DFT results

Ti2MoC2Si (#156)
functional: PET-MAD-S 1.6 (machine-learned potential)
wavenumber of the lowest-lying optical phonon at the Brillouin zone centre (negative if imaginary): 73.90 cm-1

MnCo7 (#123)
functional: r²SCAN
remark: doubtful
formation energy per atom: 0.04 eV/atom